Computed values

- hexagonal Hf₂CS (P6₃/mmc, No. 194), in the Ti₂CS lattice: DFT (PBEsol) N(E) within ~0.2 eV of EF 0.133 states/eV per atom
- monoclinic AlNa₃P₂ (C2/c, No. 15), (001) plane strained biaxially by -3%: r2SCAN meta-GGA lattice parameter a 8.959 Å, unit-cell parameter b 12.78 Å, lattice constant c 6.123 Å, ρ_calc 2.050 g cm⁻³, ⟨dNN⟩ 2.595 Å, smallest first-neighbour distance of aluminum 2.399 Å [experiment: unstrained AlNa3P2 (orthorhombic, Ibam): density = 1.94 g/cm³ (calculated from X-ray cell)]